At the LAK on r²SCAN geometries level, a Ga atom (bonded to 4 O; 2.56 Å from the defect) at interstitial H (charge -1; as a hydroxyl; nearest metals Zn at 2.5 Å, Ga at 2.6 Å, Ga at 2.6 Å, Zn at 2.7 Å and In at 3.0 Å) in am-InGaZnO4 (remark: such values missed their lab check; a learned potential made the glass; it may ionize in a larger cell; metals trap two of the electrons, and in HSE06 such forms are almost never as stable as charge +1; includes a lasting rearrangement of the glass) shows a ⁷¹Ga C_Q of 8.0 MHz.